First-principles data

| compound | symmetry | method | remark | result |
|---|---|---|---|---|
| orthorhombic WIr₂Pt | No. 40 | r²SCAN | - | bulk modulus 352 GPa |
| orthorhombic NaBa₃Nd₃Si₆O₂₀ | No. 40 | r²SCAN | - | electrons per atom (filled shells, Ba 5p) 5.9; band centre from the valence band top (filled shells, Ba 5p) -10.05 eV; electrons per atom (filled shells, Nd 5d) 1.2; band centre from the valence band top (filled shells, Nd 5d) -2.36 eV; electrons per atom (filled shells, Si 3p) 0.9; band centre from the valence band top (filled shells, Si 3p) -3.72 eV |
| orthorhombic NbPtZn | No. 71 | r²SCAN | - | calculated band gap with spin-orbit coupling 0.00 eV |
| La3Ir2 | R-3 | r²SCAN | - | colour CIELAB (L*) 79; colour CIELAB (a*) -2; colour CIELAB (b*) 1; colour CIELAB (C*) 2 |
| monoclinic HfTiSi₂ | No. 11 | r²SCAN | - | field gradient Vzz (Hf) -4.26 ×10²¹ V/m²; field gradient's asymmetry (Hf) 0.60; quadrupole coupling size (Hf) 347 MHz; highest NQR line (Hf) 71.6 MHz; field gradient Vzz (Ti) -0.49 ×10²¹ V/m²; field gradient's asymmetry (Ti) 0.67 |
| monoclinic Gd₂WO₆ | No. 15 | r2SCAN shifted to the HSE06 gap | - | refractive index at long wavelengths 2.09; electronic permittivity 4.38; refractive index at 589 nm 2.14; birefringence at long wavelengths 0.077; birefringence at 589 nm 0.086; Abbe number 33 |
| monoclinic Na₂PuSbTe₄ | No. 10 | r2SCAN+rVV10 shifted to the HSE06 gap | - | refractive index at long wavelengths 3.07; electronic permittivity 9.40; refractive index at 589 nm 3.74; birefringence at long wavelengths 0.393; birefringence at 589 nm 0.928; onset of direct absorption at 1 per μm 1.93 eV |
| LaNi3 | R-3m | r²SCAN | - | states at the Fermi level per eV per atom of its element (La 5d) 0.54; states at the Fermi level per eV per atom of its element (La 4f) 0.048; states at the Fermi level per eV per atom of its element (Ni 3d) 0.79 |
| C8H8Br2O2 | P21/c | r2SCAN+SOC | - | valence spin splitting 0.00 meV; valence spin splitting coefficient α 0.00 eV Å; conduction spin splitting 0.00 meV; conduction spin splitting coefficient α 0.00 eV Å |
| trigonal Cs₂LiAlH₆ | No. 164 | r²SCAN | - | formation energy -0.38 eV per atom |
| La2PdPtSn4 | Pm | r²SCAN | - | elastic constant (C46) 5.4 GPa |
| monoclinic CaIn₆Ga₂ | No. 12 | r²SCAN | - | resistivity times mean free path along worst axis 22.4 ×10⁻¹⁶ Ω m² |
| tetragonal K₄Ru₂OBr₁₀ | No. 139 | r2SCAN+rVV10 shifted to the HSE06 gap | - | refractive index at 589 nm (across c) 2.23; refractive index at 589 nm (along c) 6.48 |
| LaNi4Au | P-6m2 | r²SCAN | metallic, and in good metals electrons carry most of the heat | bulk over shear modulus 2.71; longitudinal sound speed 4.53 km/s; transverse sound speed 2.25 km/s; mean sound speed 2.53 km/s; Debye temperature 302 K; minimum lattice thermal conductivity 0.81 W/(m K) |
| BaMgAg4In2 | R-3m | r²SCAN | - | width of hyperbolic range 0.00 eV; mean interband ε2 from 800 to 2500 nm 34 |
| Y2ZnGa8 | P4/mmm | r²SCAN | - | permittivity at 633 nm (ε1) -17; permittivity at 633 nm (ε2) 33 |
| tetragonal TaNbNiRh | No. 99 | r²SCAN | - | interband ε2 (0.5 eV) 80; interband ε2 (0.75 eV) 60; interband ε2 (1 eV) 51; interband ε2 (1.25 eV) 32; interband ε2 (1.5 eV) 37; interband ε2 (2 eV) 26 |
| monoclinic C₇H₇BrO | No. 4 | r2SCAN+rVV10 | - | nearest neighbours (H–O) 0.99 Å; nearest neighbours (C–H) 1.08 Å; nearest neighbours (C–C) 1.39 Å; nearest neighbours (C–Br) 1.90 Å |
| triclinic Ba₈Ga₁₀O₅(BO₃)₁₂ | No. 2 | r²SCAN | - | hole mass (at 9° from [110]) 15 m_e; hole mass (at 13° from [1−10]) 23 m_e |
| HfAu2 | I4/mmm | r²SCAN | - | electrons per atom (filled shells, Hf 5d) 3.2; band centre from the Fermi level (filled shells, Hf 5d) -3.55 eV; electrons per atom (filled shells, Au 5d) 9.5; band centre from the Fermi level (filled shells, Au 5d) -5.84 eV |
| tetragonal Li₂SrCeF₈ | No. 82 | r2SCAN shifted to the HSE06 gap | - | refractive index at long wavelengths 1.55; electronic permittivity 2.41; refractive index at 589 nm 1.58; birefringence at long wavelengths 0.030; birefringence at 589 nm 0.034; Abbe number 32 |
| orthorhombic Y₃SbS | No. 63 | r2SCAN+rVV10 | - | mean Bader charge (Y) 1.36 e; mean Bader charge (Sb) -2.17 e; mean Bader charge (S) -1.92 e |
| monoclinic Ca₂Ni₂Ge₂N | No. 12 | r²SCAN | - | nearest neighbours (Ni–N) 1.80 Å; nearest neighbours (Ni–Ge) 2.33 Å; nearest neighbours (Ca–N) 2.52 Å |
| tetragonal Pt₇InSn₂Bi₂ | No. 139 | r²SCAN | - | absorption of a small sphere in water (400 to 700 nm) 14 μm²/μm³; absorption of a small sphere in water (700 to 1350 nm) 4.4 μm²/μm³ |
| tetragonal SrFe₄Al₈ | No. 139 | r²SCAN | - | mean Bader charge (Sr) 1.20 e; mean Bader charge (Fe) -1.42 e; mean Bader charge (Al) 0.56 e |
| orthorhombic LaGaSi | No. 51 | r²SCAN | - | states at the Fermi level 0.24 per eV per atom |
| tetragonal La₂MgPt₄Zn₃ | No. 115 | r²SCAN | - | permittivity at 633 nm (ε1) -5.7; permittivity at 633 nm (ε2) 14 |
| K2PdI4 | I4/mmm | r2SCAN+rVV10 | - | nearest neighbours (Pd–I) 2.64 Å; nearest neighbours (K–I) 3.60 Å |
| monoclinic CuTaTe₂ | No. 11 | r²SCAN | - | electrons per atom (filled shells, Te 5p) 4.4; band centre from the Fermi level (filled shells, Te 5p) -3.81 eV |
| CaCrO4 | I41/a | r²SCAN | - | electron mass (in the ab plane) 2.1 m_e; electron mass (along c) 4.5 m_e |
| monoclinic Ga₂TeSeS | No. 9 | r2SCAN+rVV10 | - | nearest neighbours (Ga–Se) 2.34 Å; nearest neighbours (Ga–S) 2.35 Å; nearest neighbours (Ga–Te) 2.60 Å |
| CdCl2·2H2O | C2/m | r2SCAN+rVV10 shifted to the HSE06 gap | - | onset of direct absorption at 1 per μm 5.79 eV; calculated onset above band gap 0.56 eV; onset of direct absorption at 10 per μm 6.41 eV; direct absorption at 589 nm 0.00 per μm; efficiency of an ideal solar cell 0.5 μm thick by direct absorption 0.0 % |